DFT results

MoNi₂Rh (Pmm2); DFT (r2SCAN); E_form -0.10 eV/atom
C18H30CdN4O6S2 (P-1); r2SCAN+rVV10; E_form -0.31 eV/atom